Computed values

amorphous In-Ga-Zn oxide (In:Ga:Zn = 5:1:3), 24 Zn atoms, defect-free, quenched sample 6 | HSE06 on r2SCAN geometries (remark: such values missed their lab check; a learned potential made the glass) | overall mean magnitude of the ⁶⁷Zn NMR quadrupolar coupling C_Q 20.1 MHz | ⟨abs(C_Q)⟩ of ⁶⁷Zn over the 16 sites with 4 Zn–O bonds each 22.8 MHz | ⟨abs(C_Q)⟩ of ⁶⁷Zn over the 8 sites with 5 Zn–O bonds each 14.8 MHz
amorphous Nb2O5, reaction Nb-O + CH3OH → Nb-OCH3 + H-O of one molecule with one Nb-O bond, mean over 3 typical bonds | rev-vdW-DF2 on r2SCAN+rVV10 geometries (remark: the same calculation in r2SCAN+rVV10 missed its lab check on reaction energies; a learned potential made the glass; the search is unsure in glasses with a metal; at some sites the attacked bond doesn't fully break; the search may have missed a lower form; at some sites it includes a lasting rearrangement of the glass) | energy change on reaction, starting from the free gas and the gas-free glass (negative when favoured) 0.40 eV
amorphous InGaZnO4 with 6.9 OH/nm², loss peak (mostly the O-H stretch of hydrogen-bonded OH bonded to In and Zn) in the infrared difference spectrum (after less before, reacting groups only, field normal to the surface, 20 cm-1 line width) of the step O-H* + AlMe3 → O-AlMe2* + CH4, slab model with a cell area of 1.2 nm² | r2SCAN+rVV10 (remark: such values missed their lab check in r2SCAN+rVV10; one small patch, and a learned potential made the glass; the product may have lower forms) | harmonic frequency 3684 cm⁻¹
bare Rh(111), surface Rh atom (bonded to H and 9 Rh; level with the adsorbate-free surface's top heavy atom) beside the adsorbed product of the step Pt(MeCp)Me3 → Pt(MeCp)Me2* + Me*, coverage 1.01 per nm² | RPBE ΔSCF on r2SCAN+rVV10 geometries (remark: its lab check passed, but had no case like this; the product may have lower forms) | Rh 3d5/2 BE (vs. EF, one-point calibration to experiment) 306.82 eV | binding energy offset of the rhodium 3d5/2 photoemission peak from the substrate's own peak -0.40 eV
diamond cubic elemental silicon, Al–Ni complex (Al_Si–Ni_i), spin-polarized, total moment 1 μB at charge state 0 and 0 μB at charge state -1 | DFT-HSE06 | offset ΔQ of the potential energy curve minima for charge states 0 and -1 2.72 amu^½ Å | maximum atomic displacement between charge states 0 and -1 0.33 Å
the reaction AlCl2I* → AlCl2* + I* on Al-terminated NiAl(100) | harmonic transition-state theory on r2SCAN+rVV10//rev-vdW-DF2 (remark: the same calculation in rev-vdW-DF2 missed its lab check on barriers) | 200 °C forward rate constant, log10(k/s⁻¹) 10.5 | 300 °C forward rate constant, log10(k/s⁻¹) 10.9 | 400 °C forward rate constant, log10(k/s⁻¹) 11.2 | log10 of the reverse rate coefficient in s⁻¹ per surface site at 300 °C, for unit coverages of the reacting species 9.3 | log10 of the reaction probability per incident gas molecule at 300 °C 0.0
wurtzite GaN (space group P63mc), Mn on Ga's site next to P on N's site, charge +1, spin 3/2, about Cs symmetry, nucleus: Ga with 4 N at 1.93 to 1.95 Å, 3.29 Å from the atom with the most spin, mean of 2 alike | r2SCAN on HSE06 geometries (remark: the isotropic part lacks core polarization; in a test radical the isotropic part was over 25% off the all-electron value) | isotropic hf interaction constant a of ⁶⁹Ga 24.3 MHz | dipolar hyperfine coupling T(⁶⁹Ga) (A∥ = A_iso + 2T) 1.72 MHz
iridium monosilicide (space group Pnma), vacancy-mediated In diffusion, substitutional on the Si site, paired with a Si vacancy, b < a < c setting | PBEsol on r2SCAN geometries (remark: the same calculation in r2SCAN missed its lab check; an upper bound) | Ea for diffusion at constant cv 1.19 eV
the aqueous conversion of [Zr(C5H7O2)2(OH)2] (distorted octahedral, singlet, ligand bound by 4 carbonyl O) to [Zr(C5H7O2)2(OH)2(H2O)] (pentagonal bipyramidal, singlet, ligand bound by 4 carbonyl O), balanced by liquid water; ligand, in any protonation state: acetylacetonate | ωB97M-V/SMD//B3LYP-D4 with no outer waters (remark: not checked against measurements) | standard Gibbs energy change at 25 °C 14.3 kJ mol⁻¹
bare NiSi(010), in the setting Pnma, whose b is the shortest axis, I atom (bonded to Si of the surface) of reacted TiI4 (split into I2Ti (on Ni and Si), I (on Si) and I (on Ni)), coverage 0.89 per nm² | PBEsol ΔSCF on r2SCAN+rVV10 geometries (remark: its lab check passed, but had no case like this; the thin slab distorts; the surface is metastable, as it has a lower form; other products may be lower) | I 3d5/2 BE (vs. EF, one-point calibration to experiment) 619.29 eV
silicon-doped α-Ga2O3, R-3c, with Si substituting for 1.56% of the Ga atoms (6.5×10²⁰ /cm³), periodically repeated neutral dopants, lattice constants fixed at the undoped r2SCAN values, no SOC | LAK on r2SCAN geometries (remark: not checked against measurements) | impurity potential seen by electrons 1.04 eV from EC at a crystal momentum transfer of 0.59 Å⁻¹ (rms matrix element × V_cell) 11 eV Å³
amorphous In-Zn oxide (In:Zn = 1:3), metal atom (of those within 4 Å) whose 1s level changes most at an O vacancy (charge +2) | r2SCAN ΔSCF (remark: not checked against measurements; a learned potential made the glass; without the cell's charged background, about 0.2 eV higher per unit of positive charge; some sites include a lasting rearrangement of the glass) | mean Zn 2p core-level binding-energy shift over 31 Zn sites (relative to the Zn mean in the defect-free film) 0.50 eV | Zn 2p binding energy minus its mean value in the defect-free film (minimum over 31 Zn sites) 0.01 eV | Zn 2p binding energy minus its mean over Zn atoms in the defect-free film, highest of 31 sites where the atom in question is Zn 0.94 eV | Zn 2p ⟨ΔEb⟩ over the 18 sites with bonds to 3 O (zero at the mean Zn binding energy of the film without defects) 0.65 eV | Zn 2p ⟨ΔEb⟩ over the 13 sites with bonds to 4 O (zero at the mean Zn binding energy of the film without defects) 0.30 eV
cubic diindium trioxide, Ga–vacancy complex (Ga_In–V_In), In sites with 6 O ligands, mean bond length 2.19 Å, and 6 O ligands, mean bond length 2.19 Å, net spin moment 2 μB when the charge is +1 and 1 μB when it is 0 | DFT-HSE06 (remark: the same atoms are lower as another defect; such values missed their lab check) | reorganisation energy λ for q = +1, starting at the q = 0 equilibrium geometry 0.81 eV | mean number of phonons emitted (Huang–Rhys factor) on relaxing in charge state +1 from the charge 0 geometry 25 | effective vibrational energy ħΩ of the charge +1 state along the +1/0 configuration coordinate 27 meV | reorganisation energy λ for q = 0, starting at the q = +1 equilibrium geometry 1.11 eV | mean number of phonons emitted (Huang–Rhys factor) on relaxing in charge state 0 from the charge +1 geometry 32 | effective vibrational energy ħΩ of the charge 0 state along the +1/0 configuration coordinate 31 meV
zinc-blende GeSi (space group F-43m), interstitial vanadium atom, an ordered alloy, charge 0, spin 1/2, about C3v symmetry, nucleus: Ge with 4 Si at 2.38 to 2.40 Å, 4.91 Å from the atom with the most spin | DFT-HSE06 (remark: the ground state is unsure; the isotropic part lacks core polarization) | smallest-magnitude principal value of the ⁷³Ge hyperfine tensor -20.3 MHz | ⁷³Ge principal hyperfine coupling constant of intermediate magnitude -20.3 MHz | principal component of A(⁷³Ge) with the largest absolute value -25.1 MHz
OH-terminated α-cristobalite SiO2(101) with 4.9 OH nm⁻² as single silanols, reaction O-H* + SiI4 → O-SiI3* + HI (first ligand exchange), computational cell spanning 1.63 nm^2 | HSE06-D3(BJ)//r2SCAN+rVV10 | calculated energy gap of the unreacted thin slab including surface states 7.75 eV | pre-reaction HOMO level of the slab relative to E_vac -9.20 eV | E_LUMO of the slab vs. vacuum (before the step) -1.44 eV | calculated transition-state bandgap of the thin slab with surface states included 2.84 eV | calculated electronic gap of the thin slab model with its surface states following the reaction and release of any volatile product 4.71 eV | vacuum-referenced highest occupied level of the reacted slab once any volatile product has desorbed -7.34 eV
gaseous ZrH(vinyl)3, name: hydridotrivinylzirconium | G0W0@ωB97X-D3(BJ)//ωB97X-D3(BJ) (remark: not checked against measurements) | negative of the energy of occupied level 1 relative to vacuum, counted from the highest, degenerate levels grouped 9.4 eV | negative of the energy of occupied level 2 relative to vacuum, counted from the highest, degenerate levels grouped 9.6 eV | negative of the energy of occupied level 3 relative to vacuum, counted from the highest, degenerate levels grouped 9.7 eV | negative of the energy of occupied level 4 relative to vacuum, counted from the highest, degenerate levels grouped 10.1 eV | negative of the energy of occupied level 5 relative to vacuum, counted from the highest, degenerate levels grouped 10.9 eV | negative of the energy of occupied level 6 relative to vacuum, counted from the highest, degenerate levels grouped 14.0 eV
near-interfacial O-site C in a heterostructure of amorphous Al2O3 on bixbyite-phase In2O3(001), in bixbyite In2O3, 2.5 Å from interface 1 | TASK (remark: one site in one model; the defect moves or rebonds away from this site; includes a wider rearrangement of the stack; an unsure charge correction; the same calculation in HSE06 missed its lab check) | +6/+2 ionization level above the VBM of bixbyite In2O3 1.45 eV
amorphous indium-zinc oxide (1:2 In:Zn), O atom (neighbours Zn at 2.01 Å (which has 4 O), Zn at 2.03 Å (4 O), In at 2.21 Å (6 O), In at 2.23 Å (5 O)), quenched, defect-free, sample ID 2, 1 eV broadening applied, energy calibrant: measured ZnO peak | LAK with a full core hole on r2SCAN geometries (remark: not checked against measurements; a learned potential made the glass) | O K-edge absorption intensity at the top of peak 1 of 3 (as a cross section) 1.02 Mb | σ_abs at O K-edge peak 2 of 3 0.64 Mb | O K-edge XANES intensity at the top of peak 3 of 3 (as a cross section) 0.46 Mb
bulk crystalline ZnF2 (space group P42/mnm), etch reaction ZnF2(s) + H2O(g) → ZnF(OH)(g) + HF(g) | rev-vdW-DF2//r2SCAN+rVV10 (remark: only r2SCAN+rVV10 has a lab check's verdict) | total reaction energy per atom removed 2.43 eV
aqueous [MoO2(C7H4O3)(OH)(H2O)]⁻, octahedral, singlet, ligand bound by 1 carboxyl O and 1 phenolic O; ligand, in any protonation state: salicylate | B3LYP-D4/C-PCM with 12 explicit outer waters | mean interatomic distance from Mo to the ligand's phenolic O 2.043 Å | mean length of the Mo–O bonds to the ligand's carboxyl donors 2.046 Å | mean bond length ⟨Mo–O_oxo⟩ 1.716 Å | average molybdenum–hydroxide bond distance 1.926 Å | mean Mo–O(H2O) bond length 2.413 Å | hydrogen-bond number NHB (donor: solute, acceptor: outer waters) 3
electron-attachment-induced CO loss from gas-phase HfCl4(CO) giving HfCl4⁻ | CCSD(T)//ωB97X-D3(BJ) (remark: not checked against measurements) | thermochemical threshold at 0 K -0.92 eV
substitutional Ga on the Hf site in amorphous Hf41Si11N48, mean value over the sites sampled | DFT-r2SCAN (remark: not checked against measurements; a learned potential made the glass) | site-substitution energy against elemental bulk Ga and Hf 3.11 eV
pristine (010) face of beta-Ga2O3, band of the antisymmetric Ga-N stretch of N bonded to two C and two Ga (mixed with the skeletal bend at N bonded to two C and two Ga; skeletal bend at Ga bonded to N and three O; one mode per cell) at the reacting site after the step SiMe3(NMe2) → SiMe3* + NMe2*, slab model with a cell area of 1.4 nm² | rev-vdW-DF2 (remark: such values missed their lab check in r2SCAN+rVV10; the product may have lower forms) | harmonic frequency 485 cm⁻¹
P63mc phase of InN incorporating 2.0×10²¹ O atoms per cm³ in place of 6.25% of its N atoms, neutral dopants in a periodic supercell, undoped r2SCAN lattice parameters | DFT-r2SCAN (remark: the same calculation in HSE06 missed its lab check) | SOC-induced change in the optical effective mass (undoped host, rigid-band approximation, same electron concentration) 0.0 %